DFT results

At the r²SCAN+rVV10 level, C6H12Br2N4NiO2 (P21/c) shows an O–H nearest-neighbor distance of 0.98 Å, a N–H nearest-neighbor distance of 1.02 Å, a C–H nearest-neighbor distance of 1.08 Å, a C–N nearest-neighbor distance of 1.32 Å, a Ni–N nearest-neighbor distance of 2.03 Å and a H–Br nearest-neighbor distance of 2.31 Å.

At the r2SCAN level, CaAgAs (P63/mmc) shows an Ag–As nearest-neighbor distance of 2.57 Å and a Ca–Ag nearest-neighbor distance of 3.23 Å.

At the r²SCAN+U level, Ba5SrLa2Fe4O15 (Cc) shows a Fe–O nearest-neighbor distance of 1.84 Å, a La–O nearest-neighbor distance of 2.38 Å, a Sr–O nearest-neighbor distance of 2.44 Å and a Ba–O nearest-neighbor distance of 2.57 Å.

According to r2SCAN, Pt2Ag5 (C2/m) has a nearest-neighbour Pt–Pt distance of 2.78 Å, a Pt–Ag nearest-neighbor distance of 2.81 Å and a nearest-neighbour Ag–Ag distance of 2.83 Å.